First-principles data

tetragonal ordered Hf0.5Ti0.5O2 [I-4m2], +2% biaxial strain in the (001) plane, other dimensions held by HSE06 => calculated band gap 3.65 eV [experiment: Hf0.5Ti0.5O2 (orthorhombic, Pbcn): optical gap 3.42 eV (film, annealed, indirect allowed transition, XPS Hf:Ti 0.38:0.62, optical absorption)]